First-principles data

We ran PBEsol + spin-orbit coupling on Nb4GaSnC2 (space group P-6m2) and found that its high-energy cut-off of the phonon spectrum is 81 meV. We ran r2SCAN on Hf2InC MAX phase (space group P63/mmc) and found that its high-energy cut-off of the phonon spectrum is 78 meV. We ran r2SCAN on LaNi2In2 (space group C2/m) and found that its high-energy cut-off of the phonon spectrum is 28 meV. We ran r2SCAN on TiTa3C4 (space group Pm-3m) and found that its high-energy cut-off of the phonon spectrum is 90 meV. We ran r2SCAN on LaMg2AuSn (space group I4mm) and found that its high-energy cut-off of the phonon spectrum is 35 meV. When MgRhB (space group P6222) is calculated with r2SCAN, the high-energy cut-off of the phonon spectrum is 88 meV. When SrMgIr2Si (space group P4/nmm) is calculated with r2SCAN, the high-energy cut-off of the phonon spectrum is 55 meV. When Y2PdPt3Al2 (space group P3m1) is calculated with PBEsol + spin-orbit coupling, the high-energy cut-off of the phonon spectrum is 39 meV.